Simulation summary

We ran r2SCAN+rVV10 on RbPbBiBr6 [P-31c] and found that its average volume per atom is 39.4 Å³ per atom.
When Pd2Ag5Au4 [P2/m] is calculated with r2SCAN meta-GGA, the average volume per atom is 17.3 Å³ per atom.
When SrLa3Y2Te6 [C2/m] is calculated with r2SCAN+rVV10, the average volume per atom is 32.4 Å³ per atom.
When Mg2Ag8Au [C2/m] is calculated with r2SCAN meta-GGA, the average volume per atom is 17.5 Å³ per atom.
When Rb2K3S3 [I4/m] is calculated with r2SCAN+rVV10, the average volume per atom is 29.1 Å³ per atom.
We ran r2SCAN+U on olivine LiMnAsO4 and found that its average volume per atom is 11.6 Å³ per atom.
When RuBi4Cl2 [I4/m] is calculated with r2SCAN+rVV10, the average volume per atom is 29.7 Å³ per atom.
When BaPt4Ga4 [P42/nmc] is calculated with r2SCAN meta-GGA, the average volume per atom is 19.2 Å³ per atom.